- TaMo2B4 [Immm]: r²SCAN absolute value of the nuclear quadrupole coupling constant of molybdenum 1.73 MHz, Mo NQR frequency ν_NQR (highest line) 0.513 MHz
- CoNiAs [Pnma]: r²SCAN absolute value of the nuclear quadrupole coupling constant of nickel 9.81 MHz, Ni NQR frequency ν_NQR (highest line) 5.26 MHz, EFG V_zz (As) -7.87 ×10²¹ V/m², EFG asymmetry parameter η at the As site 0.59, absolute value of the nuclear quadrupole coupling constant of arsenic 59.2 MHz, As NQR frequency ν_NQR (highest line) 31.3 MHz